First-principles data

At the PBEsol+D3(BJ) level, β-N4Sn3 (remark: doubtful: it includes the strain energy of another functional's geometry) shows an energy relative to the I-43d structure of 22.29 meV/atom.

At the LAK level, beta-Si3N4 (space group P63/m) (remark: doubtful: it includes the strain energy of another functional's geometry) shows an energy relative to the I-43d structure of -115.0 meV/atom.

At the PET-OMAD-S (machine-learned potential) level, cubic spinel Ge3N4 shows an energy relative to the I-43d structure of 1.12 meV/atom.